Crystal & System & Functional & Remark & Saddle-point distance R(H···C) of the bond formed in the reaction [angstrom] & Saddle-point distance R(Zn···O) of the bond formed in the reaction [angstrom] & Saddle-point distance R(O···H) of the bond broken in the reaction [angstrom] & Saddle-point distance R(Zn···C) of the bond broken in the reaction [angstrom] & Lower bound on the imaginary barrier frequency ω‡ [cm⁻¹] \\
\hline
amorphous InGaZnO4 with 6.9 OH per nm² & reaction O-ZnMe* + H2O → O-Zn(OH)* + CH4 (co-reactant's ligand exchange; following O-H* + ZnMe2 → O-ZnMe* + CH4; the grafted Zn is bonded to two O of the surface), 1.16 nm² cell & r²SCAN+rVV10 & one patch of a glass that a learned potential made & 1.34 & 2.57 & 1.34 & 2.08 & 1095 \\